{"formula": "AuPt4Sr2Si3", "sg": "#115", "case": "197Au Mössbauer resonance", "xc": "DFT (r2SCAN)", "Au quadrupole splitting [mm/s]": 0.79, "Vzz at the Au nucleus [×10²¹ V/m²]": 7.46, "quadrupole asymmetry parameter for gold": 0.00}
{"formula": "Sn4Ir3RhSr2", "sg": "#115", "xc": "DFT (r2SCAN)", "Vzz at the Rh nucleus [×10²¹ V/m²]": 1.04}
{"formula": "TaMnSr2O6", "sg": "#12", "xc": "r²SCAN+SOC", "μ_orb of Mn (spins ∥ [0.86 −0.04 1]) [Bohr magnetons]": -0.030, "μ_orb of Mn (spins ∥ [0.10 1 −0.90]) [Bohr magnetons]": -0.005}
{"formula": "AuCuO2", "sg": "#166", "case": "197Au Mössbauer resonance", "xc": "DFT (r2SCAN)", "Au quadrupole splitting [mm/s]": -2.58, "Vzz at the Au nucleus [×10²¹ V/m²]": -24.3}
{"formula": "Ni–AlGaSb2(001) interface", "xc": "DFT (r2SCAN)", "specific interfacial energy [J/m2]": 0.52}
{"formula": "CoW2", "sg": "#140", "xc": "r²SCAN+SOC", "mL(Co) with spins along the c direction [Bohr magnetons]": 0.065, "orbital contribution to the Co magnetic moment with spins oriented along the a axis [Bohr magnetons]": 0.057}
{"formula": "AuRh2Y2", "sg": "#127", "xc": "DFT (r2SCAN)", "Vzz at the Au nucleus [×10²¹ V/m²]": 35.2, "quadrupole asymmetry parameter for gold": 0.00}
{"formula": "RbAu2Tl2", "sg": "C2/m", "xc": "DFT (r2SCAN)", "Vzz at the Au nucleus [×10²¹ V/m²]": 21.1, "quadrupole asymmetry parameter for gold": 0.19}
{"formula": "Mo6ScS8", "sg": "#1", "xc": "DFT (r2SCAN)", "second-order elastic constant C26 [GPa]": -2.7}
{"formula": "BiSn3Ag4Ba2", "sg": "#115", "xc": "DFT (r2SCAN)", "second-order elastic constant C44 [GPa]": 14.2}
{"formula": "6H-perovskite Ir2NiBa3O9", "xc": "r²SCAN+U", "Vzz at the Ni nucleus [×10²¹ V/m²]": -0.06, "Ni quadrupolar coupling constant CQ (absolute value) [MHz]": 0.245, "highest ν_NQR(Ni) [MHz]": 0.123, "Vzz at the Ir nucleus [×10²¹ V/m²]": -4.41, "quadrupole asymmetry parameter for iridium": 0.00}
{"formula": "IrHfLi4O6", "sg": "#5", "xc": "DFT (r2SCAN)", "Vzz at the Hf nucleus [×10²¹ V/m²]": -4.27, "quadrupole asymmetry parameter for hafnium": 0.30, "Hf quadrupolar coupling constant CQ (absolute value) [MHz]": 348, "highest ν_NQR(Hf) [MHz]": 73.9, "Vzz at the Ir nucleus [×10²¹ V/m²]": -34.0, "quadrupole asymmetry parameter for iridium": 0.49}